{"compound": "RbUOS2", "space_group": "P21/m, no. 11", "method": "r2SCAN+rVV10", "U–O nearest-neighbor distance [Å]": 1.84, "U–S nearest-neighbor distance [Å]": 2.67, "Rb–O nearest-neighbor distance [Å]": 2.80}
{"compound": "Ca2Rh5GaSi2", "space_group": "P4/mbm, no. 127", "method": "r2SCAN meta-GGA", "formation energy [eV per atom]": -0.84}
{"compound": "Sr3Pr2UP6", "space_group": "C2/m, no. 12", "method": "r2SCAN+rVV10", "remark": "4f levels left out", "ΔE_hull [meV atom⁻¹]": 32, "theoretical density [g/cm³]": 5.04, "formation energy with SOC [eV per atom]": -1.422}
{"compound": "Ba6W2ON6", "space_group": "R-3", "method": "r2SCAN meta-GGA", "15 component of the elastic stiffness tensor in Voigt notation [GPa]": -1.6}
{"compound": "TiNb2Mn", "space_group": "I4/mmm, no. 139", "method": "r2SCAN meta-GGA", "absorption cross section per unit volume of a small sphere in water from 400 to 700 nm [μm²/μm³]": 9.6, "absorption cross section per unit volume of a small sphere in water from 700 to 1350 nm [μm²/μm³]": 3.7}
{"compound": "SnV(PO4)2", "space_group": "P21/m", "method": "r2SCAN+U", "hole effective mass along a [m_e]": 14}
{"compound": "Rb2Nd(NO3)5·4H2O", "space_group": "Cc, no. 9", "method": "HSE06 hybrid DFT", "remark": "4f levels left out", "computed electronic band gap [eV]": 5.64}
{"compound": "LiMnSc4S8", "space_group": "Cm, no. 8", "method": "HSE06 hybrid DFT", "computed electronic band gap [eV]": 0.94}